compound & system & functional & remark & initial-state Ga 1s binding energy relative to the average for gallium in the defect-free film [eV] & initial-state ΔBE(Ga 1s) vs. the same atom without the defect [eV] \\
\hline
amorphous InGaZnO4 & Ga atom (bonded to 6 O; 3.99 Å from the defect) at an O vacancy (charge 0; the missing O was bonded to 1 In, 1 Ga and 1 Zn; nearest metals In at 1.4 Å, Ga at 1.6 Å, Zn at 2.3 Å, Zn at 2.8 Å and Zn at 3.0 Å) & r2SCAN meta-GGA & not checked against measurements; a learned potential made the glass; with the core hole its sign may differ & -0.08 & 0.00 \\